Computed values

Compound; Symmetry; Case; Method; Remark; Result
NaPSe3 (100); P-1; 11.8 Å film; HSE06; -; surface energy γ 0.09 J/m²
Ti2TaMo3; P3m1; (11-20) surface, 6.8 Å film; HSE06; -; vacuum work function 4.79 eV
Bi4SeY5; I4/m; -; r²SCAN; -; "length of lattice vector a 9.822 angstrom; lattice constant c 6.239 angstrom; ρ_calc 7.501 g cm⁻³; mean NN distance 3.063 angstrom; minimum atomic pair distance r_min 3.023 angstrom"
B2 RuTi; -; substitutional Cu on the Ti site (Cu(Ti)), 6.25% Cu; r²SCAN; -; "length of lattice vector a 3.058 angstrom; doped-site bond distance d_avg, averaged over the 8 nearest neighbours 2.693 angstrom; volume change per atom -0.760 %"
As4La2MgPd3; P-4m2; neutral vacancy on the Pd sublattice (V(Pd)) (4-fold site), 40-atom cell, from the pure elements; PET-MAD-S 1.6 (machine-learned potential); -; E_f 1.09 eV
ordered MgSe0.5Te0.5; R3m; -; PBEsol; -; theoretical VBM–CBM gap 1.67 eV
SrHI; P4/nmm; sheet, 1 layer; r²SCAN+D3(BJ); -; electron affinity (EA) 2.33 eV
Nb2IrCo3; P63/mmc; neutral Co vacancy, 36-atom cell; r²SCAN+rVV10; -; "spin polarization around the Fermi energy -7.65 %; maximum local spin moment 1.753 μ_B"
PtTa; Pmma; -; PBEsol; -; atomic volume 15.9 Å^3/atom
AsIn3PSb; Pm; substitutional Te on the As site (Te(As)) (site 1 of 2), 1 in 4; TM; doubtful; energy of substitution 0.38 eV
CFe2Ga2Y; P4/mmm; neutral vacancy on the C sublattice (V(C)), 24-atom cell; MGGAC; doubtful: the cells may be in different spin or electronic states, so their differences needn't come from the stated change; "average DOS within approximately ±0.4 eV of the Fermi level 0.442 states/eV per atom; net magnetic moment of the simulation cell (spin only) 17.09 μ_B"
HfZrTa2Se8; C2/m; -; r²SCAN; -; theoretical VBM–CBM gap 0.00 eV
AlPSe3; R3; freestanding sheet, 2 layers; HSE06+D3(BJ); -; theoretical VBM–CBM gap 0.90 eV
IrLa2O2P2Rh; P-4m2; neutral vacancy on the O sublattice (V(O)) (site 2 of 2), 32-atom cell, from the pure elements; PBEsol; -; E_f 5.11 eV
MgPtCuIn; F-43m; Co substituting for Cu, 1 in 8; MACE-MPA-0 (machine-learned potential); -; energy of substitution 0.46 eV
CrFePd3Pt3; Amm2; -; MS-PBEl; doubtful: it includes the strain energy of another functional's geometry; ΔE_mix vs. P4/mmm CrFePt6 and P4/mmm CrFePd6 -14.71 meV per atom
BiCu2LaO2Se2; P4mm; substitutional Cd on the Bi site (Cd(Bi)), 1 in 4; r²SCAN; -; energy of substitution 0.20 eV
Pt2Te3; C2/m; substitutional Al on the Pt site (Al(Pt)) (next to 3 Pt and 3 Te), 1 in 12; optB88-vdW; doubtful: it includes the strain energy of another functional's geometry; energy of substitution -0.04 eV
Ir5RhCo10; C222; -; r²SCAN; -; "ρ_calc 13.79 g cm⁻³; mean NN distance 2.559 angstrom; length of lattice vector a 5.183 angstrom; unit-cell parameter b 14.82 angstrom; lattice constant c 5.183 angstrom; Rh–neighbour distance averaged over the 12 closest atoms 2.632 angstrom"
Al5AsNP3 (010); Imm2; 3.8 Å film; r²SCAN; doubtful: it includes the strain energy of another functional's geometry; surface energy γ 0.79 J/m²
nickel carbide; P6_322; neutral C self-interstitial (C(i)), 24-atom cell; PBEsol; -; average DOS within approximately ±0.4 eV of the Fermi level 0.533 states/eV per atom
Co3Ti2Y; P4/mmm; -; r²SCAN+rVV10; -; atomic volume 14.4 Å^3/atom
tribarium silicate; P-43m; substitutional Bi on the Si site (Bi(Si)), 1 in 4; r²SCAN; -; "length of lattice vector a 5.573 angstrom; doped-site bond distance d_avg, averaged over the 4 nearest neighbours 2.094 angstrom; volume change per atom 4.690 %"
B3Ba4N6Sr; Im-3m; -; OFR2; -; average DOS within approximately ±0.4 eV of the Fermi level 0.466 states/eV per atom